DFT results

Formula	Space group	Theory	Shear modulus [GPa]	Young's modulus [GPa]
orthorhombic Ir2 Ta1	#65	r²SCAN	150	390
orthorhombic Al1 Ba2 Rh2	#71	r²SCAN	18	48
rhombohedral C2 N3 Ti8	#166	r²SCAN	116	292
hexagonal Ca1 Ni48 Rh15	#187	r²SCAN	64	175